## Ti2RuNiGe2 [Pmn21], (100) surface, 5.7 Å film
HSE03 results
calculated bandgap: 0.00 eV

## Co<sub>2</sub>PdSi<sub>2</sub> [P4/mbm, No. 127], (100) surface, 6.6 Å film
WC results
mean density of states in a window of roughly ±0.2 eV centred on E<sub>F</sub>: 0.716 states/eV per atom
spin polarization P close to the Fermi level: -12.47 %
largest atomic spin magnetic moment: 0.795 μB

## W<sub>5</sub>S<sub>7</sub>Se<sub>3</sub> [Cm, No. 8], sheet, 1 layer
r2SCAN+D3(BJ)-ATM+SOC results
remark: doubtful: it includes the strain energy of another functional's geometry
heat of formation: -0.80 eV atom⁻¹

## Ta2NbVW2Mo2 [Cmcm]
r²SCAN results
atomic volume: 16.2 Å³ per atom